First-principles data

1. Mg3BeN2O (space group P4/mmm): DFT (PBEsol) bulk modulus B0 131 GPa
2. lithium rubidium sulfate (space group F-43m): DFT (PBEsol) bulk modulus B0 42 GPa
3. Sr2AgIn3 (space group Cm): DFT (PBEsol) bulk modulus B0 44 GPa
4. Ta2PtPd (space group Cmmm): optB88-vdW bulk modulus B0 230 GPa
5. potassium lithium sulfate (space group F-43m): vdW-DF2 bulk modulus B0 44 GPa
6. HfZrCo2Zn (space group Imm2): DFT (PBEsol) bulk modulus B0 162 GPa
7. Mn3Sn2Al (space group Cmmm): PET-OMat-S (machine-learned potential) (remark: not the ground state) bulk modulus B0 54 GPa
8. TiTa2W3 (space group P4/mmm): PET-MAD-S 1.6 (machine-learned potential) bulk modulus B0 195 GPa
9. TaMo (space group Fd-3m): DFT (PBEsol) bulk modulus B0 245 GPa
10. MnPt5 (space group Cmmm): DFT (PBEsol) bulk modulus B0 257 GPa
11. TaNi (space group P4/nmm): hybrid DFT (HSE06) bulk modulus B0 229 GPa
12. InGaOSe2 (space group Cc): DFT (PBEsol) bulk modulus B0 15 GPa
13. Li2Hg2PSb (space group R3m): DFT (PBEsol) bulk modulus B0 49 GPa
14. K2CaMgAs2 (space group P-4m2): DFT (PBEsol) bulk modulus B0 27 GPa
15. Ta4ZnGeC2 (space group P-6m2): DFT (PBEsol) bulk modulus B0 205 GPa
16. In2Si2Te3S3 (space group Cm): rVV10 bulk modulus B0 30 GPa
17. Zr6ZnP2 (space group P-62m): DFT (PBEsol) bulk modulus B0 134 GPa
18. Sn3S2SeTe3 (space group R3): rVV10 bulk modulus B0 29 GPa
19. Ag2SbGaO4 (space group P-3m1): DFT (PBEsol) bulk modulus B0 113 GPa
20. MgAg2Al2 (space group C2/m): hybrid DFT (HSE06) bulk modulus B0 76 GPa
21. HfAgZn4 (space group P4/mmm): DFT (PBEsol) bulk modulus B0 112 GPa
22. antifluorite sodium selenide (space group Fm-3m): PET-OMAD-S (machine-learned potential) bulk modulus B0 23 GPa
23. GdYIr3Ga (space group R3m): PET-OMat-S (machine-learned potential) bulk modulus B0 159 GPa
24. HfTiCN (space group I4_1md): PET-MAD-S 1.6 (machine-learned potential) bulk modulus B0 229 GPa
25. ZrSc2Pt3Pd3In3 (space group Imm2): DFT (PBEsol) bulk modulus B0 155 GPa
26. Ta2W2Ir (space group I4/mmm): DFT (PBEsol) bulk modulus B0 286 GPa
27. Hg3S2Se (space group R3m): DFT (PBEsol) bulk modulus B0 57 GPa
28. BaCuZnIn (space group R3m): PET-OMAD-S (machine-learned potential) bulk modulus B0 43 GPa
29. TiWSSe3 (space group P3m1): rVV10 bulk modulus B0 44 GPa
30. LiBeZrAu (space group F-43m): DFT (PBEsol) bulk modulus B0 120 GPa
31. Y4Co4SiGe3 (space group I4mm): DFT (PBEsol) bulk modulus B0 104 GPa
32. La2AlSi2 (space group Immm): PET-OMat-S (machine-learned potential) bulk modulus B0 67 GPa